First-principles data

Within PET-OMAD-S (machine-learned potential), Sn3Pt4Ti4Si [P-43m] is found to have a bulk modulus of 148 GPa. TlAgNa2Br2Cl4 [P1] was studied in LDA, where its mean electron mass equals 0.48 electron masses. Within HSE, Ga2Zn2MgSr [P-3m1] (remark: without LO-TO splitting) is found to have a top optical phonon of 201 cm⁻¹. MgZn2WN4 [I-42m] was studied in r²SCAN (remark: doubtful), where its hole mass (harmonic mean over directions) equals 0.877 m_e. SnTi2 [I4/mmm] was studied in N12, where its density of states within about 0.2 eV of the Fermi level equals 1.079 states/eV per atom, its mean Fermi velocity equals 1.828 10⁵ m/s, its Drude plasma energy (mean over directions) equals 2.533 eV, its Drude plasma energy (in the basal plane) equals 2.303 eV, its Drude plasma energy (along c) equals 2.939 eV and its resistivity times mean free path, ρλ (mean over directions) equals 16.54 10⁻¹⁶ Ω m². Hg6S2Te3Se [Cm] was studied in r²SCAN, where its volume equals 31 Å³ per atom. Ga2AlAu3O6 [C2/m] was studied in GGA-PBEsol, where its bulk modulus equals 180 GPa. PbRhIrTi [I-4m2] was studied in GGA-PBEsol, where its density of states within about 0.2 eV of the Fermi level equals 0.485 states/eV per atom, its mean Fermi velocity equals 2.542 10⁵ m/s, its shear modulus (Hill average) equals 73.80 GPa, its Young's modulus (Hill average) equals 197.7 GPa, its elastic constant C11 equals 262.0 GPa and its elastic constant C12 equals 182.4 GPa. ordered Mg0.75Zn0.25O [R-3m] (-1.5% uniaxial strain along [0001]) was studied in rigid-ion Morse (force field), where its volume equals 9 Å³ per atom. NiCu2Al3 [Cmmm] was studied in r²SCAN, where its energy of formation equals -0.4 eV per atom. Within LDA, YB2 (yttrium diboride) [I4/mmm] (on the lattice of YC2) is found to have a density of states within about 0.2 eV of the Fermi level of 0.436 states/eV per atom and a mean Fermi velocity of 6.175 10⁵ m/s. HfSnO3 [R3m] was studied in GGA-PBEsol (remark: without LO-TO splitting), where its top optical phonon equals 597 cm⁻¹.